GGA-PBE run on Tl3LaBr6 (space group Pmc21) finished: density = 5.65 g/cm³, energy above competing phases = 31 meV/atom, cohesive energy = 3.16 eV/atom
r2SCAN meta-GGA run on intermetallic Tc4Al11 (space group C2/m, no. 12) finished: density = 5.28 g/cm³, energy above competing phases = 80 meV/atom, cohesive energy = 4.73 eV/atom, states at Fermi level = 0.20 per eV per atom